{"formula": "hexagonal vanadium aluminum carbide", "sg": "P63/mmc, #194", "case": "cadmium diffusing by the vacancy mechanism, on Al's site, paired with a vacancy of Al", "xc": "r2SCAN", "magnetic moment of Cd (in the lowest state) [μB]": 0, "relaxation volume (in the lowest state) [Å³]": 4.5, "shortest Cd-V distance (in the lowest state) [Å]": 2.73, "shortest Cd-Al distance (in the lowest state) [Å]": 2.82}